Calculated properties

## GaIn2AsSb2 [P3m1, no. 156], -1% uniaxial strain along [1-100]
PBE results
lattice constant a: 4.463 Å
lattice constant c: 11.02 Å
density: 5.357 g/cm³
mean distance to the nearest neighbour: 2.691 Å
shortest distance from Sb to its first shell of neighbours: 2.685 Å
longest distance from Sb to its first shell of neighbours: 2.880 Å

## ordered Mg1.5Zn0.5SiO4 [R-3m, no. 166], +0.8% biaxial strain in the (0001) plane
PBE results
lattice constant a: 5.849 Å
lattice constant c: 13.97 Å
density: 3.881 g/cm³
mean distance to the nearest neighbour: 1.801 Å
shortest distance from Si to its first shell of neighbours: 1.680 Å
longest distance from Si to its first shell of neighbours: 1.685 Å

## ordered Sn0.5Si2.5Ge2C [Cm, no. 8], +2.4% uniaxial strain along [100]
PBE results
lattice constant a: 16.75 Å
lattice constant b: 3.718 Å
lattice constant c: 7.495 Å
density: 4.196 g/cm³
mean distance to the nearest neighbour: 2.156 Å
shortest distance from C to its first shell of neighbours: 1.918 Å

## SnGe3 [P-3m1], +1.6% biaxial strain in the (0001) plane
PBEsol results
lattice constant a: 4.228 Å
lattice constant c: 13.60 Å
density: 5.307 g/cm³
mean distance to the nearest neighbour: 2.512 Å
shortest distance from Ge to its first shell of neighbours: 2.463 Å
longest distance from Ge to its first shell of neighbours: 2.615 Å

## δ-MoN [P6_3mc, no. 186]
PBEsol results
lattice constant a: 5.681 Å
lattice constant c: 5.631 Å
density: 9.280 g/cm³
mean distance to the nearest neighbour: 2.134 Å
shortest distance from Mo to another atom: 2.121 Å
expt.: a = 5.725, c = 5.608 Å (hexagonal, superstructure cell with doubled axes); MoN (hexagonal): density = 9.2 g/cm³ (298 K)

## 8H-ZnS [P63mc]
PBE results
lattice constant a: 3.846 Å
lattice constant c: 25.15 Å
density: 4.019 g/cm³
mean distance to the nearest neighbour: 2.355 Å
shortest distance from S to its first shell of neighbours: 2.355 Å
longest distance from S to its first shell of neighbours: 2.360 Å
expt.: a = 3.82, c = 24.96 Å (8H); ZnS (phase not stated): density = 4 g/cm³ (pigment)

## TaGaCGe [P3m1, no. 156], at 1.5 GPa
PBEsol results
lattice constant a: 3.130 Å
density: 8.925 g/cm³
mean distance to the nearest neighbour: 2.158 Å

## Ni4GeSi3 [Pm], -2% biaxial strain in the (001) plane
PBEsol results
lattice constant a: 5.077 Å
lattice constant b: 3.291 Å
lattice constant c: 5.714 Å
density: 6.811 g/cm³
mean distance to the nearest neighbour: 2.266 Å
shortest distance from Ge to its first shell of neighbours: 2.309 Å

## ordered PbZr0.5Ti0.5O3 [I4mm, no. 107], +1% biaxial strain in the (001) plane
PBEsol results
lattice constant a: 5.717 Å
lattice constant c: 8.208 Å
density: 8.039 g/cm³
mean distance to the nearest neighbour: 2.055 Å
shortest distance from Zr to its first shell of neighbours: 1.939 Å
longest distance from Zr to its first shell of neighbours: 2.296 Å

## Rh2CuN2Cl2 [R3m, no. 160]
PBEsol results
lattice constant a: 6.204 Å
lattice constant c: 17.25 Å
density: 6.383 g/cm³
mean distance to the nearest neighbour: 2.053 Å
shortest distance from Cl to its first shell of neighbours: 2.277 Å
longest distance from Cl to its first shell of neighbours: 2.628 Å

## Cs2BrI [P4/mmm], -1.5% biaxial strain in the (001) plane
PBE results
lattice constant a: 4.455 Å
lattice constant c: 9.121 Å
density: 4.335 g/cm³
mean distance to the nearest neighbour: 3.856 Å
shortest distance from Br to its first shell of neighbours: 3.823 Å
longest distance from Br to its first shell of neighbours: 3.823 Å

## Ba4EuTi2N6 [P-1]
PBE+U results
lattice constant a: 6.471 Å
lattice constant b: 9.481 Å
lattice constant c: 9.724 Å

## IrTi3Si4 [Pm, no. 6]
PBEsol results
lattice constant a: 4.898 Å
lattice constant b: 3.765 Å
lattice constant c: 6.137 Å
density: 6.578 g/cm³
mean distance to the nearest neighbour: 2.473 Å
β of the conventional cell: 91.59 °

## Sn3SiGe2 [Imm2, no. 44], -2% biaxial strain in the (001) plane
PBEsol results
lattice constant a: 4.181 Å
lattice constant b: 4.206 Å
lattice constant c: 18.64 Å
density: 5.363 g/cm³
mean distance to the nearest neighbour: 2.567 Å
shortest distance from Si to its first shell of neighbours: 2.472 Å

## NbTaO5 [Pm, no. 6], +1% uniaxial strain along [100]
PBEsol results
lattice constant a: 3.879 Å
lattice constant b: 3.850 Å
lattice constant c: 6.752 Å
density: 6.072 g/cm³
mean distance to the nearest neighbour: 1.921 Å
shortest distance from Ta to its first shell of neighbours: 1.926 Å

## Au3Cd [Pm-3m]
PBEsol results
lattice constant a: 4.124 Å
density: 16.65 g/cm³
mean distance to the nearest neighbour: 2.916 Å